Calculated properties

Task: estimate the DFT (PBEsol) result for tetragonal (P42/nmc) Hf0.5Zr0.5O2 with Ba on 3.12% of the cation sites and compensating vacancies on 1.56% of the O sites (clamped to the polar phase's (001) plane at +3% biaxial strain, in its own lowest orientation, one quasi-random Zr16Hf15BaO63 cell) (remark: the same calculation in r2SCAN+rVV10 missed its lab check; the tetragonal cell is distorted, and is tetragonal only on average; linear only in small fields).
Answer: mean static dielectric constant at fixed strain 31.6, ε⊥ at constant strain (4-fold axis in-plane) 35.7, minimum principal static dielectric constant (clamped, constant strain) 23.3, ε2^S (static, ε1^S ≤ ε2^S ≤ ε3^S, principal values) 33.6 and highest principal component of the static clamped-strain permittivity 38.0

Task: estimate the r2SCAN+rVV10 result for the tetragonal P42/nmc phase of ZrO₂ with Ca on 3.12% of the cation sublattice, 1.56% of O sites vacant for charge compensation and a further 3.12% vacant without compensation (stress-free, one quasi-random Zr31CaO61 cell) (remark: this method missed its lab check).
Answer: mean static dielectric constant at fixed strain 45.7, minimum principal static dielectric constant (clamped, constant strain) 20.1, ε2^S (static, ε1^S ≤ ε2^S ≤ ε3^S, principal values) 54.1 and highest principal component of the static clamped-strain permittivity 62.8

Task: estimate the r2SCAN+rVV10 result for Hf₀.₅Zr₀.₅O₂ in the monoclinic P21/c structure, Sn content 6.25% of cation sites, uncompensated oxygen-vacancy content 1.56% of oxygen sites (stress-free, one quasi-random Hf15Zr15Sn2O63 cell) (remark: not checked against measurements).
Answer: mean static dielectric constant at fixed strain 19.2, average high-frequency dielectric constant ε∞ 4.84, minimum principal static dielectric constant (clamped, constant strain) 15.7, ε2^S (static, ε1^S ≤ ε2^S ≤ ε3^S, principal values) 20.0 and highest principal component of the static clamped-strain permittivity 21.8

Task: estimate the HSE06 hybrid DFT result for Hf₀.₅Zr₀.₅O₂ (polar orthorhombic, Pca2_1) co-doped with La on 12.5% and Ge on 6.25% of cation sites, with charge-compensating vacancies on 3.12% of the O sublattice (stress-free, one quasi-random Hf13Zr13La4Ge2O62 cell) (remark: the polar phase is strongly distorted).
Answer: mean static dielectric constant at fixed strain 24.4, static relative permittivity εr along the long axis a at constant strain 22.0, static dielectric constant along b at fixed strain 25.6 and polar-axis (c) static dielectric constant, strain-clamped 25.5

Q: What does r2SCAN+rVV10 give for monoclinic (P21/c) HfO2 with Ca on 3.12% of the cation sites and Nb on 6.25% of the cation sites (stress-free, one quasi-random Hf29Nb2CaO64 cell)?
A: The mean static dielectric constant at fixed strain is 18.2, the minimum principal static dielectric constant (clamped, constant strain) is 14.7, the ε2^S (static, ε1^S ≤ ε2^S ≤ ε3^S, principal values) is 19.2 and the highest principal component of the static clamped-strain permittivity is 20.9.

Q: What does DFT (PBEsol) give for TiO₂ in the rutile structure ((110) film at -2% biaxial strain, space group Imma, the ideal rutile cell's axes a ≤ b, single domain at 0 K and fixed strain) (remark: the same calculation in r2SCAN+rVV10 missed its lab check; undoped rutile TiO2 comes out much too soft)?
A: The ⟨εs⟩ is 110, the static dielectric constant εs normal to the film plane is 102, the static dielectric constant along a is 83.3, the static permittivity in the b direction is 83.3 and the total (ionic + electronic) dielectric constant in the c direction is 163.

Q: What does DFT (PBEsol) give for monoclinic (P21/c) Hf0.5Zr0.5O2 with Ge on 6.25% of the cation sites (clamped to the polar phase's (111) plane at +2% biaxial strain, in its own lowest orientation, one quasi-random Hf15Zr15Ge2O64 cell) (remark: not checked against measurements)?
A: The mean static dielectric constant at fixed strain is 20.7, the static permittivity normal to the film at fixed strain, with its long axis at about 55° to the film's normal, its twofold axis at about 55° to the film's normal and the normal within its obtuse angle is 21.1, the average high-frequency dielectric constant ε∞ is 5.27, the minimum principal static dielectric constant (clamped, constant strain) is 17.1, the ε2^S (static, ε1^S ≤ ε2^S ≤ ε3^S, principal values) is 22.0 and the highest principal component of the static clamped-strain permittivity is 23.1.

Task: estimate the r2SCAN+rVV10 result for Hf₀.₅Zr₀.₅O₂ in the tetragonal P42/nmc structure with Pb replacing 9.38% of the cations, charge-balanced by vacancies on 4.69% of the O sites (stress-free, one quasi-random Zr15Hf14Pb3O61 cell) (remark: this method missed its lab check; the tetragonal cell is distorted, and is tetragonal only on average).
Answer: mean static dielectric constant at fixed strain 28.5, minimum principal static dielectric constant (clamped, constant strain) 24.4, ε2^S (static, ε1^S ≤ ε2^S ≤ ε3^S, principal values) 29.4 and highest principal component of the static clamped-strain permittivity 31.8

Q: What does DFT (PBEsol) give for anion-doped polar o-HfO₂ with 6.25% of the anion sites occupied by N and 3.12% of the O sites vacant as charge compensation (stress-free, Hf32O58N4 cell)?
A: The mean static dielectric constant at fixed strain is 25.3, the static relative permittivity εr along the long axis a at constant strain is 21.1, the static dielectric constant along b at fixed strain is 26.6 and the polar-axis (c) static dielectric constant, strain-clamped is 28.2.

Q: What does DFT-LDA give for monoclinic P21/c ZrO₂ with 6.25% cation-site In doping and 1.56% of O sites vacant for charge compensation (clamped to the polar phase's (001) plane at -2% biaxial strain, in its own lowest orientation, one quasi-random Zr30In2O63 cell) (remark: not checked against measurements)?
A: The mean static dielectric constant at fixed strain is 18.3, the clamped out-of-plane static dielectric constant with the long axis normal to the film and the 2-fold axis in-plane is 15.6, the average high-frequency dielectric constant ε∞ is 5.27, the minimum principal static dielectric constant (clamped, constant strain) is 15.5, the ε2^S (static, ε1^S ≤ ε2^S ≤ ε3^S, principal values) is 19.1 and the highest principal component of the static clamped-strain permittivity is 20.3.

Task: estimate the DFT (PBEsol) result for tetragonal (P42/nmc) Hf₀.₅Zr₀.₅O₂ co-doped with 12.5 at.% La and 6.25 at.% W (cation basis) (stress-free, one quasi-random Hf13Zr13La4W2O64 cell) (remark: the same calculation in r2SCAN+rVV10 missed its lab check; the tetragonal cell is distorted, and is tetragonal only on average).
Answer: mean static dielectric constant at fixed strain 36.0, minimum principal static dielectric constant (clamped, constant strain) 23.7, ε2^S (static, ε1^S ≤ ε2^S ≤ ε3^S, principal values) 35.8 and highest principal component of the static clamped-strain permittivity 48.5

Q: What does DFT (PBEsol) give for ZrO₂ in the tetragonal P42/nmc structure with Sc replacing 6.25% of the cations, charge-balanced by vacancies on 1.56% of the O sites (clamped to the polar phase's (111) plane at -1% biaxial strain, in its own lowest orientation, one quasi-random Zr30Sc2O63 cell) (remark: the same calculation in r2SCAN+rVV10 missed its lab check)?
A: The mean static dielectric constant at fixed strain is 49.9, the static ε^S33 in the film frame, fourfold axis at ~55° to the film normal is 61.9, the minimum principal static dielectric constant (clamped, constant strain) is 20.9, the ε2^S (static, ε1^S ≤ ε2^S ≤ ε3^S, principal values) is 47.4 and the highest principal component of the static clamped-strain permittivity is 81.5.

Task: estimate the r2SCAN meta-GGA result for monoclinic (P21/c) Hf0.5Zr0.5O2 with Cd on 6.25% of the cation sites and compensating vacancies on 3.12% of the O sites (stress-free, one quasi-random Hf15Zr15Cd2O62 cell).
Answer: mean static dielectric constant at fixed strain 18.5, minimum principal static dielectric constant (clamped, constant strain) 15.6, ε2^S (static, ε1^S ≤ ε2^S ≤ ε3^S, principal values) 19.5 and highest principal component of the static clamped-strain permittivity 20.4

Task: estimate the r2SCAN+rVV10 with PBEsol's Born charges and ε∞ result for (Al, Ta) co-doped rutile TiO₂ with 1 Al and 1 Ta on Ti sites in 8 formula units (lowest arrangement found, stress-free, space group Cm, the ideal rutile cell's axes a ≤ b, single domain at 0 K and fixed strain) (remark: this method missed its lab check; the cell is polar, so this may be a frozen ferroelectric's response; undoped rutile TiO2 comes out much too soft).
Answer: ⟨εs⟩ 107, static dielectric constant along a 114, static permittivity in the b direction 114 and total (ionic + electronic) dielectric constant in the c direction 91.4

Q: What does HSE06 hybrid DFT give for tetragonal Hf₀.₅Zr₀.₅O₂ in P42/nmc with La at 3.12% and Gd at 3.12% of the cation sites and O vacancies at 1.56% of the O sites for charge neutrality (stress-free, one quasi-random Hf15Zr15LaGdO63 cell) (remark: the same calculation in r2SCAN+rVV10 missed its lab check; the tetragonal cell is distorted, and is tetragonal only on average; the cell is held, and may deform if free; linear only in small fields)?
A: The mean static dielectric constant at fixed strain is 37.2, the minimum principal static dielectric constant (clamped, constant strain) is 21.1, the ε2^S (static, ε1^S ≤ ε2^S ≤ ε3^S, principal values) is 38.7 and the highest principal component of the static clamped-strain permittivity is 51.9.

Q: What does r2SCAN meta-GGA give for monoclinic P21/c ZrO₂ with 6.25% Al substitution on the cation sublattice and, on the O sublattice, 1.56% charge-compensating plus 3.12% uncompensated vacancies (stress-free, one quasi-random Zr30Al2O61 cell) (remark: not checked against measurements)?
A: The mean static dielectric constant at fixed strain is 19.4, the average high-frequency dielectric constant ε∞ is 5.25, the minimum principal static dielectric constant (clamped, constant strain) is 16.1, the ε2^S (static, ε1^S ≤ ε2^S ≤ ε3^S, principal values) is 20.1 and the highest principal component of the static clamped-strain permittivity is 22.2.

Q: What does r2SCAN+rVV10 with PBEsol's Born charges and ε∞ give for rutile TiO2 ((001) film strained 25% of the way to the lattice of RuO2, space group P42/mnm, the ideal rutile cell's axes a ≤ b, single domain at 0 K and fixed strain) (remark: this method missed its lab check; functionals disagree over twofold along one direction; undoped rutile TiO2 comes out much too soft)?
A: The ⟨εs⟩ is 261, the static dielectric constant εs normal to the film plane is 352, the static dielectric constant along a is 216, the static permittivity in the b direction is 216 and the total (ionic + electronic) dielectric constant in the c direction is 352.

Q: What does r2SCAN+rVV10 give for tetragonal (P42/nmc) Hf0.25Zr0.75O2 with Y on 12.5% of the cation sites and compensating vacancies on 3.12% of the O sites (stress-free, one quasi-random Zr21Hf7Y4O62 cell) (remark: this method missed its lab check; the tetragonal cell is distorted, and is tetragonal only on average)?
A: The mean static dielectric constant at fixed strain is 33.0, the minimum principal static dielectric constant (clamped, constant strain) is 28.7, the ε2^S (static, ε1^S ≤ ε2^S ≤ ε3^S, principal values) is 34.5 and the highest principal component of the static clamped-strain permittivity is 35.9.

Task: estimate the DFT-LDA result for Be-substituted rocksalt MgO (1 Be_Mg per 16-f.u. cell) ((001) film at +2% biaxial strain, space group Cm, pseudocubic axes a ≤ b, single domain at 0 K and fixed strain) (remark: the same calculation in r2SCAN+rVV10 missed its lab check; r2SCAN+rVV10 misses the rise in permittivity seen in real (Be,Mg)O films).
Answer: ⟨εs⟩ 10.8, static dielectric constant εs normal to the film plane 8.78, static dielectric constant along a 11.8, static permittivity in the b direction 11.8 and total (ionic + electronic) dielectric constant in the c direction 8.79

Task: estimate the r2SCAN+rVV10 with PBEsol's Born charges and ε∞ result for rutile TiO2 with 2 Al for Ti and 1 O vacancy in 16 formula units (one quasi-random cell, stress-free, space group Cm, the ideal rutile cell's axes a ≤ b, single domain at 0 K and fixed strain) (remark: this method missed its lab check; the cell is polar, so this may be a frozen ferroelectric's response; undoped rutile TiO2 comes out much too soft).
Answer: ⟨εs⟩ 158, static dielectric constant along a 152, static permittivity in the b direction 152 and total (ionic + electronic) dielectric constant in the c direction 171

Task: estimate the r2SCAN meta-GGA result for t-phase HfO₂ (space group P42/nmc) with 6.25 cation% Sn (clamped to the polar phase's (111) plane at +2% biaxial strain, in its own lowest orientation, one quasi-random Hf30Sn2O64 cell) (remark: the same calculation in r2SCAN+rVV10 missed its lab check; the tetragonal cell is distorted, and is tetragonal only on average).
Answer: mean static dielectric constant at fixed strain 44.9, static ε^S33 in the film frame, fourfold axis at ~55° to the film normal 28.6, minimum principal static dielectric constant (clamped, constant strain) 17.3, ε2^S (static, ε1^S ≤ ε2^S ≤ ε3^S, principal values) 35.3 and highest principal component of the static clamped-strain permittivity 82.1

Task: estimate the r2SCAN meta-GGA result for tetragonal (P42/nmc) HfO2 with Sn on 6.25% of the cation sites and uncompensated vacancies on 3.12% of the O sites (stress-free, one quasi-random Hf30Sn2O62 cell) (remark: the same calculation in r2SCAN+rVV10 missed its lab check; the tetragonal cell is distorted, and is tetragonal only on average; the cell is held, and may deform if free).
Answer: mean static dielectric constant at fixed strain 41.8, minimum principal static dielectric constant (clamped, constant strain) 19.8, ε2^S (static, ε1^S ≤ ε2^S ≤ ε3^S, principal values) 49.6 and highest principal component of the static clamped-strain permittivity 56.0

Q: What does DFT (PBEsol) give for the Ruddlesden-Popper phase Ba₃Ti₂O₇ ((001) film at -2% biaxial strain, space group I4/mmm, the ideal Ruddlesden-Popper cell's axes a ≤ b, single domain at 0 K and fixed strain) (remark: the same calculation in r2SCAN+rVV10 missed its lab check)?
A: The ⟨εs⟩ is 143, the static dielectric constant εs normal to the film plane is 35.9, the static dielectric constant along a is 197, the static permittivity in the b direction is 197 and the total (ionic + electronic) dielectric constant in the c direction is 35.9.

Q: What does DFT (PBEsol) give for monoclinic P21/c HfO₂ with 6.25% cation-site Sc doping and 1.56% of O sites vacant for charge compensation (clamped to the polar phase's (001) plane at -3% biaxial strain, in its own lowest orientation, one quasi-random Hf30Sc2O63 cell) (remark: not checked against measurements)?
A: The mean static dielectric constant at fixed strain is 17.0, the clamped out-of-plane static dielectric constant with the long axis normal to the film and the 2-fold axis in-plane is 15.0, the average high-frequency dielectric constant ε∞ is 4.98, the minimum principal static dielectric constant (clamped, constant strain) is 14.6, the ε2^S (static, ε1^S ≤ ε2^S ≤ ε3^S, principal values) is 17.7 and the highest principal component of the static clamped-strain permittivity is 18.7.